Calculated properties

[r²SCAN on r²SCAN+rVV10 geometries] dimerized Ge(100) (2×1) with a monolayer of H, one on each dimer atom, surface Ge atom (bonded to 3 Ge, and to Si of the adsorbate; level with the adsorbate-free surface's top heavy atom) beside the adsorbed product of the step Ge-H* + SiH3(NiPr2) → Ge-SiH3* + HNiPr2, surface coverage 0.78 nm⁻² (remark: the product may have lower forms): net Bader charge of the germanium atom in the ground state = -0.17 e, Ge Bader charge (core-hole state, incl. hole charge) = -0.66 e
[r²SCAN] hexagonal lanthanum oxide in P3̄m1, Ge_La-Ge_La, charge 0, atom: Ge with 3 O at 1.91 to 2.07 Å, part of the defect: net Bader charge on Ge in the ground state = 1.26 e
[r²SCAN] alpha-alumina in R3̄c, Ca_Al-Ge_Al, charge 0, atom: Ge with 6 O at 1.89 to 1.92 Å, part of the defect: net Bader charge on Ge in the ground state = 2.52 e
[r²SCAN] iridium (Ir) in Fm3̄m, brittle cleavage along a (111) sheet of Ge solutes occupying Ir lattice sites, Γ_Ge = 3.91 nm⁻² (1 per 4 primitive 2D cells), cell charge q = 0, cut between atomic planes spaced by 2.22 Å, post-cleavage state with Ge on the geometry-optimized surface: QTAIM atomic charge q(Ge) = 0.63 e, nearest Ge–Ir separation = 2.557 Å, Ge height above the topmost host atom = 0.23 Å
[r²SCAN] 4H-silicon carbide, pair made of Ge replacing Si and vanadium replacing Si, 4H polytype, charge +1, on the Si site with 4 C at 1.89 to 1.90 Å and the Si site with 4 C at 1.88 to 1.89 Å, atom: Ge with 4 C at 1.95 to 1.99 Å, part of the defect: net Bader charge on Ge in the ground state = 1.49 e
[r²SCAN] cubic Y2O3 in Ia-3, Al on Y's site next to Ge on Y's site, charge +1, on the Y site with 6 O at 2.28 Å and the Y site with 6 O at 2.25 to 2.33 Å, atom: Ge with 4 O at 1.78 to 1.83 Å, part of the defect: net Bader charge on Ge in the ground state = 2.39 e
[r²SCAN] Ge_Ta in a-Ru₃₇Ta₃₇N₂₆, averaged over the different sites (remark: a learned potential made the glass): electrons lost by Ge according to Bader charge analysis = 0.29 e, Bader region volume of the Ge atom = 14.6 Å³, magnetic moment of Ge = 0 Bohr magnetons, distance between Ge and the closest atom = 2.20 Å
[r²SCAN] zirconium diboride (ZrB₂) in P6/mmm, Geᵢ diffusion: q_Bader(Ge) at the transition state = -0.24 e, magnetic moment of Ge at the transition state = 0 Bohr magnetons, saddle-point relaxation volume = 26.4 Å³, shortest Ge-B interatomic distance at the saddle point = 1.79 Å
[r²SCAN] AlMo₃ in Pm3̄n, vacancy-assisted Ge migration, begun from Ge on an Mo site and an Mo vacancy, lowest pair configuration with Ge relocated to an Al site: Bader charge on Ge in the most stable configuration = -0.83 e, magnetic moment of Ge in the lowest-energy state = 0 Bohr magnetons, relaxation volume in the lowest-energy state = -4.0 Å³, shortest Ge-Al distance in the lowest-energy state = 2.70 Å, shortest Ge-Mo distance in the lowest-energy state = 2.73 Å